Formula	Symmetry	Case	Functional	Remark	Result	measured
In₈IrSc₂	P4/mmm, #123	-	r²SCAN	-	bulk modulus 77 GPa	-
Ca6ZrO8	Fm-3m	-	r2SCAN+rVV10	-	formation energy -3.38 eV/atom	-
NiSi₂Ti₂	C2/m, #12	-	r²SCAN	-	volume 13.8 Å³/atom	-
Al₂O₁₅Ti₇	C2/m, #12	-	r²SCAN	-	bulk modulus 215 GPa	-
Bi₂O₆Sr (0001)	P3̄1m, #162	-	r2SCAN+rVV10	-	surface energy 0.87 J/m2	-
CsTe₄	Pbcm, #57	-	r2SCAN+rVV10	-	shear modulus 5 GPa; Young's modulus 13 GPa	-
MnPd₇	Fm3̄m, #225	-	r²SCAN	-	volume 14.9 Å³/atom	-
beta-BiI	C2/m, #12	-	r2SCAN+rVV10	-	shear modulus 8 GPa; Young's modulus 20 GPa	-
Ti2N2F	I4/mmm	-	isotropic Eliashberg theory in r2SCAN	-	superconducting temperature by isotropic Eliashberg theory in r2SCAN 6.8 K	-
NiAs-type BiPt	P6₃/mmc, #194	-	r²SCAN	-	formation energy -0.28 eV/atom	-
Cs₂Hg₃I₈	Cm, #8	gap: HSE06, wavelength: 589, thickness: 500	r2SCAN with independent particles and HSE06's gap, where absorption reaches 1 per μm	-	photon energy at which absorption reaches 1 per μm 2.75 eV	-
F₅LiV	C2/c, #15	-	r2SCAN+U	-	theoretical least direct gap 1.33 eV	-
Al₂₂Mg₇O₄₀	Cm, #8	-	diffusion Monte Carlo on cohesion (with LDA's fixed nodes)	-	cohesive energy by diffusion Monte Carlo 6.19 eV per atom	-
Cu₂MgS₃SeSi	Pmn2₁, #31	-	HSE	-	theoretical least direct gap 2.79 eV; theoretical band gap with spin-orbit coupling 2.74 eV	-
F₁₂Fe₂Pb₃	P1̄, #2	-	PBEsol+DMFT at 600 K, paramagnetic	-	largest instantaneous local moment along one axis by DMFT 4.82 μB; paramagnet's largest lasting local moment along one axis by DMFT 4.80 μB; gap of the paramagnet by DMFT 4.58 eV	-
NaPd3H2	P4/mmm	-	r²SCAN	-	density 8.44 g/cm³; energy above competing phases 47 meV/atom; cohesive energy 3.17 eV/atom; states at Fermi level 0.26 per eV per atom	-
SbSe2	Cmc21	-	r2SCAN+rVV10	-	formation energy -0.23 eV/atom	-
Ru₃W	P6̄m2, #187	-	r²SCAN	-	bulk modulus 328 GPa	-
monoclinic CuMnO₂	-	-	spin-polarised G₀W₀@r2SCAN (with PBEsol+U's spin-orbit coupling added)	-	splitting of the conduction edge between the spins by G0W0 from r2SCAN with spin-orbit coupling 0.00 eV; band gap by G0W0 from r2SCAN with spin-orbit coupling 1.56 eV; margin from the conduction edge up to the lowest empty d level by G0W0 from r2SCAN with spin-orbit coupling 0.00 eV	-
BeGeAsP	Cc	-	HSE	-	theoretical band gap 1.39 eV	-
MgHgSi2P4	I-4	-	HSE	-	theoretical least direct gap 2.22 eV	-
CsLiLa2S4	Cmcm	element: Li	r2SCAN+rVV10, harmonic	-	lowest optical phonon at Γ (negative if imaginary) by r2SCAN 41 cm⁻¹; highest phonon at Γ without the LO shift by r2SCAN 435 cm⁻¹; lowest phonon among the waves that double the cell (negative if imaginary) by r2SCAN 25 cm⁻¹; most imaginary phonon (negative, or 0 if there is none) by r2SCAN 0 cm⁻¹; top of the phonon spectrum by r2SCAN 435 cm⁻¹; mean phonon frequency by r2SCAN 181 cm⁻¹	-
CaO₆Sb₂	Pbcn, #60	-	HSE	-	theoretical band gap 2.58 eV	CaO6Sb2 (layered structure, P-31m): band gap = 3.6 eV
B₂Fe₃Sc	P6/mmm, #191	-	r²SCAN	-	theoretical band gap 0.00 eV	-
B₂Ir₂Sc (114)	I4/mmm, #139	-	r²SCAN	-	work function 4.19 eV	-
Pd₇Sc	Fm3̄m, #225	-	r²SCAN	-	density 10.72 g/cm³; energy above competing phases 13 meV/atom; cohesive energy 4.54 eV/atom; states at Fermi level 0.90 per eV per atom	-
Na₂O₂Zn	P2₁/c, #14	-	HSE	-	theoretical band gap 3.14 eV	-
GeSiTe₃	P3̄1m, #162	-	r2SCAN+rVV10	the crystal is unstable	energy given off on taking up O2 8.97 eV per molecule	-
O₇Ti₂V₂	C2/m, #12	-	r2SCAN+U	-	magnetic moment 0.00 μB/atom	-
C₂Nb₂V	C2/m, #12	-	r²SCAN	-	theoretical band gap 0.00 eV	-
Al4GeO8	C2/m	-	r²SCAN	-	bulk modulus 193 GPa	-
ThBC	P4122	-	r²SCAN	-	volume 15.2 Å³/atom	-